DFT results

HSE06 predicts that grossite CaAl₄O₇ has a calculated band gap of 5.83 eV. r2SCAN+rVV10 predicts that Cs4P2Se9 [C2/c] has a calculated band gap of 1.82 eV. HSE06 predicts that Cs₂Cu₃TiF₁₂ [P2₁/c] has a calculated band gap of 4.92 eV. HSE06 predicts that PbInNpBr₆ [P3̄1c] has a calculated band gap of 3.47 eV. HSE06 gives KCaReH₉ [Pnma] a calculated band gap of 0.00 eV. HSE06 gives C₁₂H₁₈Cl₃NO₂Si₂Ti [P1̄] a calculated band gap of 3.00 eV. r2SCAN+U predicts that Ba2NiMnClF7 [P21/m] has a calculated band gap of 3.46 eV. HSE06 gives FrBiMnCl6 [P312] a calculated band gap of 4.76 eV. HSE06 gives C₆H₂₄I₂N₄O₂ [P2₁/c] a calculated band gap of 5.47 eV. HSE06 predicts that Rb₃TlV₂Cl₉ [C2/m] has a calculated band gap of 0.59 eV. HSE06 predicts that CuScSn₂Se₅ [Cmc2₁] has a calculated band gap of 0.00 eV. r2SCAN+U gives BiCrNbO₆ [Cmm2] a calculated band gap of 0.27 eV. HSE06 predicts that BaNdGaO₄ [P2₁2₁2₁] (remark: 4f levels left out) has a calculated band gap of 5.48 eV. HSE06 gives Cs₃Ca₂CdBr₉ [P3̄m1] a calculated band gap of 4.58 eV. HSE06 predicts that zircon-type ScAsO4 [I41/amd] has a calculated band gap of 6.00 eV. HSE06 gives C₈H₆O₂ [P2₁/c] a calculated band gap of 3.96 eV.